Simulation summary

formula; space group; case; functional; remark; strain normal to the (001) plane [%]
CoPd₄Ni₂Cu; P4mm; -1% biaxial strain in the (001) plane; DFT-PBEsol; -; 1.358
V₂PdSi₂; P4/mbm; -0.75% biaxial strain in the (001) plane; DFT-r2SCAN; -; 0.952
InGa₄P₄Sb; Imm2; +1% biaxial strain in the (001) plane; DFT-HSE06; doubtful: the cell may not be fully relaxed; -1.071
Nb₂Se; P4/nmm; +1% biaxial strain in the (001) plane; r2SCAN+D3(BJ); -; -0.689
V₅Ru₄Co; P4/mmm; -2.25% biaxial strain in the (001) plane; DFT-r2SCAN; -; 2.810
Ta₄Ru₂NiAl₉; P4mm; -1.5% biaxial strain in the (001) plane; DFT-r2SCAN; -; 2.065
CoCuAuNi₂; P4mm; +1.6% biaxial strain in the (001) plane; DFT-PBEsol; -; -2.789
CuAl₈; I4/mmm; +2% biaxial strain in the (001) plane; DFT-r2SCAN; -; -1.339
Fe₂Rh₅Pt; I4/mmm; -1.5% biaxial strain in the (001) plane; DFT-r2SCAN; -; 1.715
HfTiNbSn; P4mm; +1.6% biaxial strain in the (001) plane; DFT-r2SCAN; -; -1.452
Rh₄CuAl₅; P4/mmm; +2.4% biaxial strain in the (001) plane; DFT-r2SCAN; -; -2.025
Cs2Sr2PAs; P4mm; -2.25% biaxial strain in the (001) plane; DFT-HSE06; -; 1.833